DFT results

Zn-O bond cleavage of the Zn(OH)(H2O)2-OSn(OH)3 cluster for an oxide of In, Ga, Zn or Sn such as IGZO or ITO, by oxalic acid in aqueous solution (with 3 extra explicit water molecules and 1 M etchant, route where the new group first attaches to the metal) was studied in LC-ωPBE-D3(BJ)/SMD//B3LYP-D4 (remark: this method missed its lab check; the change with temperature is unreliable; the metal has fewer neighbors than in many solids, so may react far more easily than its film; the metal may hold too few waters; ωB97M-V's barriers on metals are below measured ones; forms with a further bridge, which can be much lower, were left out), where its log10 of the Eyring rate per bond in s⁻¹ (80 °C, 1 mol/L of etchant) equals 10.9.
the aqueous oxidation of the Si-Si bond of SiF3-SiH3 (a cluster model of silicon) by H2O2 with HCl (3 further explicit waters, etchant at 1 mol/L, its parts already together, multistep oxidation) was studied in PBE0-D3(BJ)/SMD//B3LYP-D4 (remark: this method missed its lab check; the change with temperature is unreliable), where its log10 of the Eyring rate per bond in s⁻¹ (80 °C, 1 mol/L of preassociated etchant) equals 3.1.
Within LC-ωPBE-D3(BJ)/SMD//B3LYP-D4, the aqueous cleavage of the Ge-Si bond of Ge(OH)F2-SiH3 (a cluster model of SiGe) by HF2⁻ (3 further explicit waters, etchant at 1 mol/L, associative path) (remark: this method missed its lab check; the change with temperature is unreliable; ωB97M-V's barriers for Ge and SiGe are far above those from measured etch rates) is found to have a log10 of the Eyring rate per bond in s⁻¹ (80 °C, 1 mol/L of etchant) of -12.6.
NH3-assisted hydrolysis of the Ge-H bond in Ge(SiH3)3-H, a SiGe cluster model, in water (with 3 extra water molecules treated explicitly, 1 mol L⁻¹ etchant, direct pathway involving no adduct) was studied in LC-ωPBE-D3(BJ)/SMD//B3LYP-D4 (remark: this method missed its lab check; the change with temperature is unreliable; ωB97M-V's barriers for Ge and SiGe are far above those from measured etch rates), where its log10 of the Eyring rate per bond in s⁻¹ (80 °C, 1 mol/L of etchant) equals -10.0.